Calculated properties

tetragonal Sr2CoOsO6
functional: PBEsol+SOC
total magnetic moment per atom: 0.38 μ_B/atom

SrMnPb in P4/nmm, cell parameters taken from SrMnGe
functional: PBEsol+SOC
total magnetic moment per atom: 0.86 μ_B/atom

Ti2Pt6B in Fm-3m
functional: PBEsol
total magnetic moment per atom: 0.28 μ_B/atom

LaMnSb2 in P4/nmm
functional: r2SCAN
total magnetic moment per atom: 0.00 μ_B/atom